Q: What does transition-state theory on HSE06-D3(BJ)//r²SCAN+rVV10 give for the reaction [CH3O3S]* + Ru(tmm)(CO)3 → [CH3O3S]Ru(tmm)(CO)2* + CO (Ru(tmm)(CO)3 = tricarbonyl(trimethylenemethane)ruthenium) at a full inhibitor layer of methanesulfonic acid (bound by MeSO3H + OH* → CH3SO3* + H2O; 3.4 per nm²), less one molecule per cell, on amorphous SiO2 with 4.1 OH per 100 Å² of surface (surface cell area 1.45 nm², p = 10 Pa) (remark: not checked against measurements; an unconfirmed saddle; one patch of a glass that a learned potential made; the slab has a lower form; with estimated vibrations)?
A: The log10(r_net / s⁻¹) per site at 150 °C, competing reactions neglected is -16.0, the log10(r_net / s⁻¹) per site at 250 °C, competing reactions neglected is -13.2 and the log10(r_net / s⁻¹) per site at 350 °C, competing reactions neglected is -11.4.

Task: estimate the transition-state theory on r²SCAN+rVV10 result for the reaction O-H* + Ru(EtCp)2 → O-Ru(EtCp)* + EtCpH (Ru(EtCp)2 = bis(ethylcyclopentadienyl)ruthenium) at a full inhibitor layer of acetic acid (bound by AcOH + OH* → C2H3O2* + H2O; 5.4 per nm²) on amorphous Al2O3 with 7.2 OH per 100 Å² of surface (surface cell area 1.11 nm², p = 10 Pa) (remark: not checked against measurements; crowded by its periodic images; from a constrained structure, not a true saddle; one patch of a glass that a learned potential made; the final products' energy is unknown; the reference layer relaxed to a lower form; the slab has a lower form; with estimated vibrations).
Answer: log10(r_net / s⁻¹) per site at 150 °C, competing reactions neglected -67.9, log10(r_net / s⁻¹) per site at 250 °C, competing reactions neglected -55.4 and log10(r_net / s⁻¹) per site at 350 °C, competing reactions neglected -46.9

Task: estimate the transition-state theory on HSE06-D3(BJ)//r²SCAN+rVV10 result for the reaction N-H* + SiHCl3 → N-SiCl3* + H2 on amorphous Si3N4 with 4.3 NH2 and 4.3 NH per nm² (1.16 nm² cell, gas at 10 Pa) (remark: r2SCAN+rVV10 missed its lab check on sticking probabilities; includes a surface proton's move; its edge-sharing tetrahedra may be unusually reactive; one patch of a glass that a learned potential made; other bonds change too; the slab has a lower form; with estimated vibrations).
Answer: log10(r_net / s⁻¹) per site at 150 °C, competing reactions neglected 0.0, log10(r_net / s⁻¹) per site at 250 °C, competing reactions neglected -0.2, log10(r_net / s⁻¹) per site at 350 °C, competing reactions neglected -0.4 and log10(r_net / s⁻¹) per site at 450 °C, competing reactions neglected -0.5

Task: estimate the transition-state theory on r²SCAN+rVV10 result for the reaction Mo(C6H6)2 → C12H11Mo* + H* (by C-H scission) at a full inhibitor layer of acetic acid (bound by AcOH → C2H3O* + O* + ½ H2; 3.9 per nm²), less one molecule per cell, on bare Mo(110) surface (surface cell area 1.54 nm², p = 10 Pa) (remark: not checked against measurements; a spectator ligand has slipped on or left its metal; a structure isn't fully relaxed; an unconfirmed saddle; assumes that the H is carried off; the inhibitors move aside, over an unknown barrier; with estimated vibrations).
Answer: log10(r_net / s⁻¹) per site at 150 °C, competing reactions neglected 4.2, log10(r_net / s⁻¹) per site at 250 °C, competing reactions neglected 4.2 and log10(r_net / s⁻¹) per site at 350 °C, competing reactions neglected 4.1

Q: What does transition-state theory on rev-vdW-DF2//r²SCAN+rVV10 give for the reaction HfCl4 → HfCl3* + Cl* at a full inhibitor layer of 1-hexyne (bound by BuCCH → C6H9* + ½ H2; 6.3 per nm²), less one molecule per cell, on bare Ru(0001) surface (surface cell area 1.57 nm², p = 10 Pa) (remark: not checked against measurements; from a constrained structure, not a true saddle; the product can fall back, so it assumes a further step that takes 1 s; the top may be a constrained point on the way into the layer; with estimated vibrations)?
A: The log10(r_net / s⁻¹) per site at 150 °C, competing reactions neglected is -26.7, the log10(r_net / s⁻¹) per site at 250 °C, competing reactions neglected is -24.1 and the log10(r_net / s⁻¹) per site at 350 °C, competing reactions neglected is -22.3.

Task: estimate the transition-state theory on r²SCAN+rVV10 result for the reaction O-[C8H11O2Si]* + Hf(NMe2)4 → O-Hf(NMe2)3* + [C8H11O2Si]NMe2* (Hf(NMe2)4 = tetrakis(dimethylamido)hafnium) at a full inhibitor layer of trimethoxy(phenyl)silane (bound by SiPh(OMe)3 + H* → SiC8H11O2* + CH4O; 2.5 per nm²) on amorphous HfO2 with 6.7 OH per 100 Å² of surface (surface cell area 1.19 nm², p = 10 Pa) (remark: not checked against measurements; from a constrained structure, not a true saddle; one patch of a glass that a learned potential made; the final products' energy is unknown; with estimated vibrations).
Answer: log10(r_net / s⁻¹) per site at 150 °C, competing reactions neglected -51.4, log10(r_net / s⁻¹) per site at 250 °C, competing reactions neglected -43.0 and log10(r_net / s⁻¹) per site at 350 °C, competing reactions neglected -37.4

Task: estimate the transition-state theory on r²SCAN+rVV10 result for the reaction O-H* + HfCl4 → O-HfCl3* + HCl at a full inhibitor layer of 3-hexyne (bound by hexyne + H* → C6H11*; 2.7 per nm²), less one molecule per cell, on amorphous MoO3 with 4.1 × 10¹⁴ OH/cm² (model of Mo native oxide) (surface cell area 1.46 nm², p = 10 Pa) (remark: not checked against measurements; a surface atom is drawn up, over an unknown barrier; from a constrained structure, not a true saddle; one patch of a glass that a learned potential made; the products lie above the transition state; with estimated vibrations).
Answer: log10(r_net / s⁻¹) per site at 150 °C, competing reactions neglected 3.1, log10(r_net / s⁻¹) per site at 250 °C, competing reactions neglected 3.1 and log10(r_net / s⁻¹) per site at 350 °C, competing reactions neglected 3.0

Task: estimate the transition-state theory on optB88-vdW//r²SCAN+rVV10 result for the reaction MoF6 → MoF5* + F* (opening one of the surface's Si-N bonds) on amorphous Si2N2O functionalized with NH2 at 1.7/nm², OH at 3.4/nm² and NH at 3.4/nm² (surface cell area 1.18 nm², p = 10 Pa) (remark: r2SCAN+rVV10 missed its lab check on sticking probabilities; a higher saddle may lie on the way; includes a surface proton's move; its edge-sharing tetrahedra may be unusually reactive; one patch of a glass that a learned potential made; the slab has a lower form; with estimated vibrations).
Answer: log10(r_net / s⁻¹) per site at 150 °C, competing reactions neglected -6.0, log10(r_net / s⁻¹) per site at 250 °C, competing reactions neglected -5.1, log10(r_net / s⁻¹) per site at 350 °C, competing reactions neglected -4.5 and log10(r_net / s⁻¹) per site at 450 °C, competing reactions neglected -4.2